Calculated properties

According to HSE06 ΔSCF on r2SCAN+rVV10 geometries, an O atom (in C9H17N2O3Ti; bonded to C and O) of the adsorbed product of the step O-Ti(C5H5)(NMe2)2* + O3 → O-Ti(NMe2)2(C5H5O3)* (earlier: TiCp(NMe2)3 binds at O-H and loses NMe2 as HNMe2) on low-cristobalite SiO2 (101) facet terminated by single silanols at 4.9/nm² (surface coverage 0.61 nm⁻²) (remark: its lab check passed, but had no case like this; the product may have lower forms; less sure, as electrons probably drifted into a level that the hole pulls down) has an O 1s binding energy (referenced to the vacuum level of the adsorbate-free surface, calibrated to one measured line) of 539.35 eV and an EB(O 1s) − EB(substrate O 1s) of 1.40 eV.
According to r2SCAN ΔSCF on r2SCAN+rVV10 geometries, a surface O atom (bonded to Hf, and to O of the adsorbate; 0.1 Å below the adsorbate-free surface's top heavy atom) beside intact adsorbed RuO4 on clean (001)-oriented monoclinic HfO2 surface (surface coverage 0.95 nm⁻²) (remark: its lab check passed, but had no case like this; the surface is metastable, as it has a lower form; a bond of the surface opens; less sure, as electrons probably drifted into a level that the hole pulls down) has an O 1s binding energy (referenced to the vacuum level of the adsorbate-free surface, calibrated to one measured line) of 537.63 eV, an EB(O 1s) − EB(substrate O 1s) of 1.58 eV and a final-state (screening) contribution to the O 1s binding energy shift from the substrate line of 0.09 eV.
At the HSE06 ΔSCF on r2SCAN+rVV10 geometries level, an O atom (bonded to H and C, and to Zn of the surface; donating an H bond to O) of intact adsorbed MeOH on bare w-ZnO(10-10) (surface coverage 0.75 nm⁻²) shows an O 1s binding energy (referenced to the vacuum level of the adsorbate-free surface, calibrated to one measured line) of 538.08 eV and an EB(O 1s) − EB(substrate O 1s) of 2.71 eV.